compound, space group, theory, remark, formation enthalpy [eV per atom]
Pt2CuAl, Cmmm, r²SCAN+D3(BJ)-ATM, -, -0.71
Ni6ZnPb, P-6m2, PET-OMat-S (machine-learned potential), -, 0.05
Te2AsPCl2, Cm, OFR2, doubtful: it includes the strain energy of another functional's geometry, -0.29
ScFe5, P6/mmm, DFT-PBEsol, -, -0.08
VCd3, Pm-3m, MACE-MPA-0 (machine-learned potential), -, 0.24
Ti2TaCu3, Cmmm, PET-MAD-S 1.6 (machine-learned potential), -, 0.01
Fe3PtPdNi7, Pmmm, DFT-PBEsol, -, -0.06
Cd2N, Pbcn, DFT-PBEsol, -, 0.54